With HISS, we obtain for an O vacancy near the interface in Hf0.5Zr0.5O2/SiO2/Si(001) (2.3 Å into the amorphous SiO2 from interface 3, the second interface of SiO2 with Hf0.5Zr0.5O2, at a site bonded to 2 Si) (remark: one site in one model; includes a wider rearrangement of the stack; not converged with the cell's size; the same calculation in HSE06 missed its lab check) an energy of the +2/0 charge transition level above the valence-band maximum of silicon of 0.20 eV.
With GGA-PBEsol, we obtain for aluminum incorporated on the silicon sublattice in C54-titanium disilicide (remark: not checked against measurements) a lowest principal elastic dipole moment (positive sign: defect expands the lattice) of 2.2 eV, a second-largest principal component of the elastic dipole tensor (positive if the defect expands the lattice) of 3.4 eV and a highest principal component of the elastic dipole tensor, P_max (positive for expansion of the host) of 5.0 eV.
With r²SCAN, we obtain for Mg substituting for Cu at the (211) twin boundary in θ-CuAl2 (substituting on the most open Cu site, one solute atom per 0.74 nm²) (remark: not checked against measurements; the solute has traded sites with a host atom; the solute relaxes over 1 Å off that site) an E_seg vs. substitutional solute in bulk CuAl2 (E_seg < 0: segregation favored) of -0.88 eV.
With LAK on r²SCAN geometries, we obtain for an In atom (neighbours O at 2.15, 2.17, 2.19 and 2.24 Å; H at 1.80 Å; nearest metal Zn at 2.96 Å; 1.8 Å from the defect) at interstitial H (charge -1; as H on metal; nearest metals In at 1.8 Å, Zn at 2.3 Å, Zn at 2.7 Å, Zn at 2.9 Å and Zn at 3.0 Å) in amorphous In-Zn oxide (In:Zn = 1:1) (remark: such values missed their lab check, which had only other elements; a learned potential made the glass; usually not the lowest form at this charge; includes a lasting rearrangement of the glass) a ¹¹⁵In NMR quadrupolar coupling parameter C_Q of 225 MHz and a quadrupolar asymmetry parameter ηQ of 0.65.
With transition-state theory on rev-vdW-DF2//r²SCAN+rVV10, we obtain for RuO4 adsorbed on alpha-cristobalite SiO2(101) with 4.9 surface hydroxyls per nm² present as single silanols (1.63 nm² supercell, gas pressure 10 Pa) (remark: not checked against measurements) a log10 θeq of the intact molecule at 250 °C, neglecting reactions of -8.8.
With HSE, we obtain for a C vacancy near the interface of SiO2 on 4H-SiC(11-20) (on the 4H-SiC side, 5.3 Å from interface 2, site with 4 Si nearest neighbors) (remark: one site in one model; a metastable level; this method missed its lab check; includes rebonding) a vertical transition level for charge -1 to -2 above the VBM of 4H-SiC of 3.59 eV, an E(q = -2, geometry of q = -1) − E(q = -2, relaxed geometry) of 0.82 eV, a vertical transition level for charge -2 to -1 above the VBM of 4H-SiC of 2.14 eV, an E(q = -1, geometry of q = -2) − E(q = -1, relaxed geometry) of 0.63 eV and a configuration coordinate displacement ΔQ for the -1/-2 transition of 4.2 amu^½ Å.
Calculations on an interstitial iridium atom in monoclinic hafnium oxide (space group #14) (net magnetization 1 μB (q = +4), 0 μB (q = +3)) with DD-r²SCAN (remark: an unsure charge correction; the host also self-traps holes; such values missed their lab check) yield a vertical emission energy for radiative capture of a hole by the defect in charge state +3 of 0.32 eV and a vertical photoionisation energy for hole release from charge state +4 of 2.09 eV.
With r²SCAN ΔSCF, we obtain for a Zn atom (with a share of the trapped electrons; neighbours O at 2.00, 2.00 and 2.40 Å; nearest metal In at 2.61 Å; 3.88 Å from the defect) at interstitial H (charge -1; as a hydroxyl; nearest metals Zn at 2.3 Å, Ga at 2.3 Å, In at 2.6 Å, In at 2.8 Å and In at 2.8 Å) in amorphous InGaZnO4 with a low mass density of 4.75 g cm⁻³ (remark: not checked against measurements; a learned potential made the glass; it may ionize in a larger cell; metals trap two of the electrons, and in HSE06 such forms are almost never as stable as charge +1; includes a lasting rearrangement of the glass; without the cell's charged background, about 0.2 eV higher per unit of positive charge) a Zn 2p core-level binding energy shift relative to the Zn average in the defect-free film of 0.03 eV.
With r²SCAN+rVV10, we obtain for a bilayer of α-In2Se3-type Ga2Se3 (fourfold side up) on α-In2Se3-type Ga2Se3 (fourfold side down) midway between AbBcA BaCcB and AbBcA CbAaC stacking (stacking order: bottom → top, anions: uppercase) (remark: not checked against measurements) a total energy relative to the AbBcA BaCcB stacking of 16.59 meV per unit cell and a distance from the top atomic plane of the lower layer to the bottom atomic plane of the upper layer of 3.354 Å.
With optB88-vdW//rev-vdW-DF2, we obtain for CCHCCHO adsorbed on Mo(321) (remark: the same calculation in rev-vdW-DF2 missed its lab check) a reaction energy to form it from the gases CH4, H2O and H2 of 2.64 eV.
With a collision-limit estimate on ωB97M-V//PBE0-D3(BJ), we obtain for the gas-phase reaction Ni(PF3)3 → Ni(PF3)2 + PF3 (remark: not checked against measurements) a log10(k∞,max/s⁻¹) at 200 °C of 2.2, a log10(k∞,max/s⁻¹) at 300 °C of 4.9 and a log10(k∞,max/s⁻¹) at 400 °C of 6.8.
With rev-vdW-DF2//r²SCAN+rVV10, we obtain for atomic H adsorbed on bare tetragonal SrTiO3(001), TiO2-ended (areal density of adsorbates: 0.83 nm⁻²) (remark: not checked against measurements; a self-trapped state could be lower; the gap nearly closes, so it's sensitive to the cell and method; the real surface's reconstruction is left out) an adsorption energy (negative if bound) of -2.84 eV and an E(adsorbate/surface) − E(surface) − ½E(H2) of -0.41 eV.
With PBEsol on r²SCAN+rVV10 geometries, we obtain for anatase TiO2 with 1 Mg for Ti and 2 Ta for Ti in 8 formula units (lowest arrangement found, stress-free, space group Cm, the ideal anatase cell's axes a ≤ b) (remark: not checked against measurements) an average Born effective charge of Mg along the a axis of 2.33 e, an avg. Mg Born effective charge (BEC, bb component) of 2.34 e, a mean Z*cc(Mg) of 2.47 e, an average Born effective charge of O along the a axis of -3.02 e, an avg. O Born effective charge (BEC, bb component) of -3.01 e and a mean Z*cc(O) of -2.64 e.
Calculations on C replacing Si at a (011) twin boundary in NiSi (MnP-type) (1.51 at/nm² of solute) with RPBE (remark: not checked against measurements) yield a segregation energy from the same sort of site in bulk NiSi (negative if bound) at the most stable site of -0.32 eV.
Calculations on Ni(CH2CHCH2)2 adsorbed on Al/Ni-terminated NiAl(110) with r²SCAN+rVV10//rev-vdW-DF2 (remark: the same calculation in rev-vdW-DF2 missed its lab check) yield an adsorption energy E_ads (negative = bound) of -1.10 eV and a formation energy, ΔE_form, using solid Ni, CH4 gas and H2 gas as references of 6.97 eV.
With ωB97M-V//r²SCAN+rVV10, we obtain for O2 adsorbed on bare GaAs(110) (coverage 0.74 per nm², intact) (remark: the same calculation in r2SCAN+rVV10 missed its lab check; a bond of the surface opens) an adsorption energy (negative if bound) of -1.02 eV.